{"formula": "YSc2GaN4", "sg": "C2/m", "case": "on the lattice of YSc2InN4", "xc": "PBEsol", "mean distance to the nearest neighbour [Å]": 2.246, "mean distance from the Ga site to its 6 nearest neighbours [Å]": 2.297}
{"formula": "BiFeO3", "sg": "P4mm", "case": "+3% biaxial strain in the (001) plane, other dimensions held", "xc": "rev-vdW-DF2", "mean distance to the nearest neighbour [Å]": 2.011, "shortest distance from Fe to its first shell of neighbours [Å]": 1.838, "longest distance from Fe to its first shell of neighbours [Å]": 2.019}
{"formula": "Na3Cl2Br", "sg": "P-6m2", "case": "+3% biaxial strain in the (0001) plane, other dimensions held", "xc": "PBEsol", "mean distance to the nearest neighbour [Å]": 2.903, "shortest distance from Cl to its first shell of neighbours [Å]": 2.878, "longest distance from Cl to its first shell of neighbours [Å]": 2.940}
{"formula": "ZrO2", "sg": "P42/nmc", "case": "+1% uniaxial strain along [110], other dimensions held", "xc": "PBE", "mean distance to the nearest neighbour [Å]": 2.081, "shortest distance from O to its first shell of neighbours [Å]": 2.081, "longest distance from O to its first shell of neighbours [Å]": 2.081}
{"formula": "HfZr3Cu2", "sg": "P2/m", "case": "+4.5% shear strain between [001] and [010]", "xc": "PBE", "mean distance to the nearest neighbour [Å]": 2.810, "shortest distance from Cu to its first shell of neighbours [Å]": 2.795, "longest distance from Cu to its first shell of neighbours [Å]": 3.284}
{"formula": "orthorhombic BaH2", "case": "+2.4% uniaxial strain along [100], other dimensions held", "xc": "PBEsol", "mean distance to the nearest neighbour [Å]": 2.638, "shortest distance from Ba to its first shell of neighbours [Å]": 2.564, "longest distance from Ba to its first shell of neighbours [Å]": 2.952}
{"formula": "Ag3Cu5O4", "sg": "Cm", "case": "+1.6% uniaxial strain along [001], other dimensions held", "xc": "PBEsol", "mean distance to the nearest neighbour [Å]": 1.894, "shortest distance from O to its first shell of neighbours [Å]": 1.805, "longest distance from O to its first shell of neighbours [Å]": 1.851}
{"formula": "WSSe", "case": "ultrathin sheet", "xc": "LDA", "mean distance to the nearest neighbour [Å]": 2.426, "height between the outermost atoms [Å]": 3.223, "lattice constant a [Å]": 3.182, "mean distance from the W site to its 6 nearest neighbours [Å]": 2.445}